ordered CsBr0.8Cl0.2 (Immm) was studied in r²SCAN+rVV10, where its per-axis rms displacement of Cs atoms from equilibrium at 298 K equals 0.188 Å, its per-axis rms displacement of Br atoms from equilibrium at 298 K equals 0.193 Å and its per-axis rms displacement of Cl atoms from equilibrium at 298 K equals 0.196 Å.